## H₂MnO₇P₂ (C2/c, No. 15), silicon on the phosphorus site, 1 in every 8 substituted
r2SCAN+rVV10 results
M_tot per cell: 19 μ_B
maximum site-projected spin moment: 4.308 μ_B

## inverse Heusler AlCoMn₂, hafnium on the aluminum site, 1 in every 8 substituted
BLYP results
remark: doubtful: the moment doesn't fit the electron count, so bands are partly filled on this k-mesh
M_tot per cell: 16.86 μ_B
maximum site-projected spin moment: 2.450 μ_B

## AlAs₄Ga₆P₃ (Cm, No. 8), neutral phosphorus vacancy (site 1 of 3), supercell of 42 atoms
GGA-PBEsol results
remark: doubtful
M_tot per cell: 0.333 μ_B
maximum site-projected spin moment: 0.032 μ_B

## BaF₆GaNa (P312, No. 149), cadmium on the sodium site, 1 in every 6 substituted
GGA-PBEsol results
M_tot per cell: 1 μ_B
maximum site-projected spin moment: 0.260 μ_B

## alpha-CaF₂, nickel on the calcium site, 1 in every 8 substituted
TASK results
M_tot per cell: 2 μ_B
maximum site-projected spin moment: 1.820 μ_B

## chalcopyrite AlCuS₂, nickel on the aluminum site, 1 in every 8 substituted
TM results
M_tot per cell: 2.999 μ_B
maximum site-projected spin moment: 1.298 μ_B

## chalcopyrite AgAlS₂, lutetium on the silver site, 1 in every 8 substituted
AM05 results
remark: doubtful: the moment doesn't fit the electron count, so bands are partly filled on this k-mesh
M_tot per cell: 1.687 μ_B
maximum site-projected spin moment: 0.346 μ_B

## Al₂Ga₃N₆Sc (R3, No. 146), carbon on the nitrogen site (site 2 of 4), 1 in every 24 substituted
r2SCAN+rVV10 results
M_tot per cell: 1 μ_B
maximum site-projected spin moment: 0.383 μ_B